Simulation summary

With GGA-PBEsol, we obtain for a Pd_Au center (next to 10 Au and 2 Sn) in Au-Sn compound Au5Sn (R32) (5% Pd doping) a density of states within about 0.4 eV of the Fermi level of 0.297 states/eV per atom. Calculations on the (001) surface of monoclinic HfO2 (P21/c) (7.8 Å film) with HSE06@PBE yield an ionization energy of 8.46 eV. With GGA-PBE, we obtain for the (001) K2NiF4-type Sr2VO4 surface (d_slab = 18.8 Å) (remark: doubtful: it includes the strain energy of another functional's geometry) a surface energy of 0.58 J/m2. Calculations on a neutral N vacancy (next to 3 Ga and 3 Sc) in Sc2InGaN4 (R-3m) (32-atom cell) with GGA-PBEsol yield a mean outward shift of the defect site's first shell of neighbours of 0.017 Å and a largest shift of a host atom of 0.044 Å. Calculations on FeNi3B4 (Amm2) with GGA-PBE (remark: doubtful: it includes the strain energy of another functional's geometry) yield an energy of formation of -0.30 eV/atom. Calculations on a (100)-oriented surface of Au-In compound AuIn4 (C2/m) (d_slab = 9.1 Å) with rSCAN yield a work function of 4.19 eV. Calculations on K3BrI2 (P-3m1) with PET-OMat-S (machine-learned potential) yield a volume of 43.4 Å³/atom. Calculations on the (101) surface of PdNi2 (I4/mmm) (10.3 Å film) with GGA-PBE yield a work function of 4.66 eV. Calculations on the (10-10) surface of Li3Al2GaO6 (P31m) (4.6 Å film) with HSE06@PBE yield an ionization energy of 7.35 eV. With r²SCAN, we obtain for a sheet of BiSbI6 an ionization energy of 6.48 eV. As measured, SiO2 (quartz, P3121) has a band gap of 9.0 eV (approximate). With PBE0@PBE, we obtain for beta-quartz SiO2 a calculated band gap of 8.29 eV. With GGA-PBEsol, we obtain for a neutral N vacancy in Nb6CN2 (P-3m1) (36-atom cell, from the pure elements) a defect formation energy of 3.68 eV. With r²SCAN, we obtain for a Zr_Ti^{0} center in ordered Zr0.5Ti0.5Si (Pmc21) (32-atom supercell, elemental reference states) a defect formation energy of -0.41 eV. With GGA-PBE, we obtain for the (110) thortveitite-type Mg2As2O7 surface (C2/m) (d_slab = 5.2 Å) a mean distance to the nearest neighbour of 1.770 Å, a distance between the film's outermost nuclei of 4.290 Å and a shortest distance between two atoms of 1.698 Å. Calculations on AlPb (C2/m) with EAM (force field) yield a volume of 24.5 Å³/atom. With PET-OMat-S (machine-learned potential), we obtain for the Ti-Mo-W-Fe compound TiMo2WFe8 (P3m1) an energy of formation of -0.08 eV/atom. With r²SCAN, we obtain for the (100) Ga2AlPAs2 surface (I-4m2) (d_slab = 7.9 Å) (remark: doubtful: it includes the strain energy of another functional's geometry) a surface energy of 0.81 J/m2. With GGA-PBEsol, we obtain for ReO3-type AlF3 (remark: doubtful) a hole mass (harmonic mean over directions) of 2.220 m_e. With HSE06@PBE, we obtain for a film, in (110) orientation, of HgS (mercury sulfide) (thickness ≈ 10 Å, Te substituted for the outermost S) a calculated band gap of 0.86 eV. With PBE0@PBE, we obtain for 1T-HfS2 (P-3m1) a calculated smallest direct gap of 3.460 eV. Calculations on the Co-Al compound CoAl5 (P2/m) (+2% biaxial strain in the (001) plane ({111} of the parent cubic lattice)) with GGA-PBE yield a density of states within about 0.4 eV of the Fermi level of 0.427 states/eV per atom. With r2SCAN+rVV10, we obtain for an ultrathin sheet of Sn2Pt2S3Se5 (Pm) (2-layer) (remark: doubtful) an electron affinity of 4.90 eV. With PBE+D3(BJ), we obtain for an ultrathin sheet of AgP2BiSe6 (R-3) (3-layer) a cleavage energy of 0.36 J/m2. Calculations on an ultrathin sheet of WSTe (R3m) (thickness 1 layer) with r2SCAN+D3(BJ)-ATM (remark: doubtful) yield an ionization energy of 5.88 eV. Calculations on the (110) chalcopyrite ZnSnP2 surface (d_slab = 8.0 Å) with PET-OMat-S (machine-learned potential) yield a surface energy of 0.68 J/m2. Calculations on Mn substituting for Co (4-fold site) in Sr2Co2O5 (P4/mmm) (12.5% Mn) with GGA-PBE yield a lattice constant a of 5.582 Å, a lattice constant c of 3.656 Å, a mean distance from the doped site to its 4 nearest neighbours of 1.884 Å and a change in volume per atom of 0.712 %. With MACE-MPA-0+D3(BJ) (machine-learned potential), we obtain for Zn substituting for Ga in CaGaGeH (P3m1) (1 in 9) a substitution energy of 0.25 eV. Calculations on Ta substituting for Zr in ZrSnS2Te2 (P3m1) (1 in 4) with PBE+D3(BJ) yield a lattice constant a of 3.784 Å, a lattice constant c of 12.43 Å, a mean distance from the doped site to its 3 nearest neighbours of 2.482 Å and a change in volume per atom of -1.705 %. Measurements on BN (cubic, F-43m) find an electron affinity of -0.3 eV. Calculations on an ultrathin sheet of BN (P-6m2) (4-layer) with LDA (remark: doubtful) yield an electron affinity of 2.00 eV. With HSE, we obtain for Ca2TiMn2O8 (calcium titanium manganese oxide) (C2/m) a net moment of 0.46 μB/atom. Calculations on an Y_La^{0} center in LaY2ScO6 (lanthanum yttrium scandium oxide) (R3) (supercell size: 40 atoms) with GGA-PBE yield a mean outward shift of the defect site's first shell of neighbours of -0.097 Å and a largest shift of a host atom of 0.158 Å. With revPBE, we obtain for a neutral H interstitial in ε-Ti2N (P42/mnm) (24-atom cell, Ti-rich) (remark: doubtful: it includes the strain energy of another functional's geometry) a defect formation energy of -0.30 eV.